K13Fe4O17 (I-4, tetragonal)
functional: r2SCAN+U
density: 2.61 g/cm³
energy above competing phases: 43 meV/atom

Rb9Ni8O17 (Imm2, orthorhombic)
functional: r2SCAN+U
density: 3.68 g/cm³
energy above competing phases: 40 meV/atom

K3Mn2OsH9 (P63/mmc, hexagonal)
functional: r2SCAN+rVV10
density: 4.06 g/cm³
energy above competing phases: 129 meV/atom
cohesive energy: 2.77 eV/atom

YSb(BO3)2 (R-3, rhombohedral)
functional: DFT (PBE)
density: 4.40 g/cm³
energy above competing phases: 70 meV/atom
cohesive energy: 6.23 eV/atom

Sr3CrN3 (P63/m)
functional: DFT (r2SCAN)
density: 4.33 g/cm³
energy above competing phases: -44 meV/atom
cohesive energy: 4.30 eV/atom
states at Fermi level: 0.12 per eV per atom

CoFeF6 (P-1, triclinic)
functional: r2SCAN+U
density: 3.23 g/cm³
energy above competing phases: 19 meV/atom

WOF4 (P4/n), no spin
functional: r2SCAN+U+rVV10
density: 5.77 g/cm³
observed: WOF4 (monoclinic, C2/m): density 5.07 g/cm³

LuAuBi (P63/mmc, hexagonal)
functional: DFT (r2SCAN)
density: 12.61 g/cm³
energy above competing phases: 122 meV/atom
cohesive energy: 3.99 eV/atom
states at Fermi level: 0.08 per eV per atom

BaPoO3 (R-3c, rhombohedral)
functional: DFT (r2SCAN)
density: 7.72 g/cm³
cohesive energy: 4.50 eV/atom
states at Fermi level: 0.001 per eV per atom

gamma-SeO2
functional: r2SCAN+rVV10
density: 4.42 g/cm³
energy above competing phases: 5 meV/atom
cohesive energy: 3.55 eV/atom
observed: SeO2 (selenolite, tetragonal, P42/mbc): density 4.161 g/cm³ (299 K, X-ray diffraction)

Fe3Sb2S4 (P21/c, monoclinic)
functional: DFT (PBE)
density: 6.18 g/cm³
energy above competing phases: 99 meV/atom
cohesive energy: 3.92 eV/atom
states at Fermi level: 0.27 per eV per atom

HF (Cmc21)
functional: DFT (r2SCAN)
density: 1.90 g/cm³
cohesive energy: 3.25 eV/atom
observed: density 1.663 g/cm³ (solid, solid state)

ZnNi2O4 (I41/amd)
functional: r2SCAN+U
density: 5.93 g/cm³
energy above competing phases: -26 meV/atom

CdCN2 (R-3m, rhombohedral)
functional: DFT (r2SCAN)
density: 4.79 g/cm³
energy above competing phases: -13 meV/atom
cohesive energy: 4.59 eV/atom

PrPt (Pnma, orthorhombic)
functional: DFT (PBE)
density: 11.17 g/cm³
energy above competing phases: -99 meV/atom
states at Fermi level: 0.57 per eV per atom

Ta3ReS6 (P6322)
functional: DFT (r2SCAN)
density: 8.86 g/cm³
cohesive energy: 5.98 eV/atom
states at Fermi level: 0.026 per eV per atom

U2PN (C2/m, monoclinic)
functional: r2SCAN+rVV10
density: 11.99 g/cm³
cohesive energy: 6.39 eV/atom
states at Fermi level: 0.574 per eV per atom

FeBe (P63/mmc, hexagonal)
functional: DFT (PBE)
density: 5.78 g/cm³
energy above competing phases: 92 meV/atom
cohesive energy: 4.44 eV/atom
states at Fermi level: 0.75 per eV per atom

RbInH (R-3m, rhombohedral)
functional: DFT (r2SCAN)
density: 3.88 g/cm³
energy above competing phases: -13 meV/atom
cohesive energy: 2.09 eV/atom
states at Fermi level: 0.02 per eV per atom

Cs2CrO4 (P21/m)
functional: DFT (r2SCAN)
density: 3.73 g/cm³
energy above competing phases: 30 meV/atom
cohesive energy: 4.45 eV/atom
observed: Cs2CrO4 (Pnma): density 4.237 g/cm³

Ta2BeB6 (P6/mmm, hexagonal)
functional: DFT (r2SCAN)
density: 9.35 g/cm³
energy above competing phases: 157 meV/atom
cohesive energy: 6.72 eV/atom
states at Fermi level: 0.18 per eV per atom

RbRuF6 (R-3)
functional: DFT (r2SCAN)
density: 3.98 g/cm³
cohesive energy: 3.94 eV/atom

AuIn2 (R-3m, rhombohedral)
functional: DFT (r2SCAN)
density: 9.46 g/cm³
energy above competing phases: 132 meV/atom
cohesive energy: 2.92 eV/atom
states at Fermi level: 0.26 per eV per atom
observed: AuIn2 (Fm-3m): density 10.3 g/cm³

BiHg3Br3 (P31m, trigonal)
functional: r2SCAN+D4
density: 7.79 g/cm³
energy above competing phases: 56 meV/atom

ZrTa6B4C5 (R-3m)
functional: DFT (PBEsol)
density: 12.77 g/cm³
states at Fermi level: 0.25 per eV per atom

ordered Br0.5Cl0.5O2 (P21, monoclinic)
functional: r2SCAN+D4
density: 2.70 g/cm³
energy above competing phases: 256 meV/atom

Ta11Re2Os3Se2 (P4mm, tetragonal)
functional: r2SCAN+rVV10
density: 16.59 g/cm³
energy above competing phases: 97 meV/atom
cohesive energy: 8.12 eV/atom
states at Fermi level: 0.55 per eV per atom

half-Heusler TiIrSn
functional: DFT (PBE)
density: 9.97 g/cm³
energy above competing phases: 11 meV/atom
cohesive energy: 5.82 eV/atom
states at Fermi level: 1.83 per eV per atom

Mn3ScO5H (C2/m, monoclinic)
functional: r2SCAN+rVV10
density: 4.17 g/cm³
energy above competing phases: 31 meV/atom
cohesive energy: 5.39 eV/atom

CsAlF4 (P4/mmm)
functional: DFT (r2SCAN)
density: 4.36 g/cm³
energy above competing phases: 10 meV/atom
cohesive energy: 4.94 eV/atom

CrNi3B4 (Pmc21, orthorhombic)
functional: DFT (r2SCAN)
density: 7.01 g/cm³
cohesive energy: 5.53 eV/atom
states at Fermi level: 0.512 per eV per atom

SrMn2F6 (C2/m, monoclinic)
functional: r2SCAN+U
density: 3.63 g/cm³